At the PBE level, the (0 0 1) surface plane of CaC2 (calcium dicarbide) in Cmcm (d_slab = 11.9 Å) shows a work function Φ of 2.40 eV.
According to PBE, Be2Zn3Se2Te3 in Cm has an atomic volume of 24.5 Å^3/atom.
In experiments on bulk CoPt (phase not stated), the band gap is 0 eV (metallic, no gap). At the r²SCAN level, the (0 0 1) surface plane of CoPt in P2/m (d_slab = 19.4 Å) shows a computed band gap of 0.00 eV.
According to r²SCAN, the (1 0 1) surface plane of tetragonal titanium(II) hydride (d_slab = 12.7 Å) has an electronic density of states near the Fermi level (within about 0.2 eV) of 0.461 states/eV per atom.